Calculated properties

crystal	space group	case	theory	remark	result	expt.
α-WO₃	No. 129	-	DFT-PBE	without LO-TO splitting	ω_max(Γ) 1011 cm-1	-
NbSiC₂	No. 156	-	DFT (LDA)	-	N(E) within ~0.2 eV of E_F 0.602 states/eV per atom; average band velocity magnitude at E_F 2.982 10⁵ m/s	-
GaAl₄As₅	No. 44	+1% [001] uniaxial strain	PET-MAD-S 1.6+D3(BJ) (machine-learned potential)	-	E_strained − E_unstrained 0.508 meV per atom; uniaxial stress (tension positive) 0.726 GPa	-
InBN2	R3m	at 5 GPa	DFT (r2SCAN)	-	harmonic average of the effective mass of holes over crystal directions 0.407 m₀	-
K₂AuAlI₆	No. 123	-	DFT-PBE	-	ΔH_f -0.9 eV/atom	-
Cu₃Sn	No. 194	-	DFT-PBE	doubtful	N(E) within ~0.2 eV of E_F 0.289 states/eV per atom	-
SrPbTi2O6	I-42m	-	DFT-PBE	-	calculated electronic band gap 1.9 eV	Pb0.5Sr0.5TiO3 (alloy): optical gap = 3.55 eV (film)
Mg₂Zn₅S₆Se	No. 160	-	SevenNet-l3i5 (machine-learned potential)	-	lowest ω_opt(Γ) (< 0 if imaginary) 29.73 cm-1	-
TiGe2TaO6	P4/mmm	-	MACE-MPA-0 (machine-learned potential)	-	cell volume per atom 13 Å³/atom	-
WCu	No. 129	-	DFT-PBEsol	-	lowest ω_opt(Γ) (< 0 if imaginary) 83.10 cm-1	-
CdZnCl4	-	sheet	hybrid DFT (HSE06)	-	electron affinity 3.0 eV	-
Co₃GeSi₂	No. 65	-	DFT-PBEsol	-	lattice parameter along the a axis 3.986 Å; unit cell dimension b 12.04 Å; c 2.760 Å; mass per unit volume 7.659 g cm⁻³; average distance from each atom to its closest neighbor 2.384 Å; shortest Si–neighbor distance in the first coordination shell 2.365 Å	-
NiCoB₂	No. 31	-	DFT-PBEsol	-	mass per unit volume 7.473 g cm⁻³; average distance from each atom to its closest neighbor 1.945 Å; lattice parameter along the a axis 2.975 Å; unit cell dimension b 5.355 Å; c 3.885 Å; mean bond length between the Ni site and its 7 nearest neighbours 2.141 Å	-
L12 Pt₃Fe	-	-	DFT-PBEsol	not the ground state	N(E) within ~0.2 eV of E_F 1.173 states/eV per atom; spin polarization near the Fermi level -37.38 %; maximum local spin moment 3.185 Bohr magnetons	ordered moment = 3.3 μB (for Fe)
Ag₂BaSnS₄	No. 12	-	DFT (r2SCAN)	-	mean bond length between the Ba site and its 6 nearest neighbours 3.128 Å	-
Rb₂NiF₆	No. 225	(001) in-plane biaxial strain of +2%	DFT-PBEsol	doubtful	average electron effective mass 3.44 m₀	-